Calculated properties

| Compound | Space group | System | Functional | Formation energy [eV per atom] |
|---|---|---|---|---|
| Pd3Ni4 | R-3m | in the ferromagnetic phase | GGA-PBE | 0.07 |
| MoP | Fm-3m | - | MACE-MPA-0 (machine-learned potential) | 0.02 |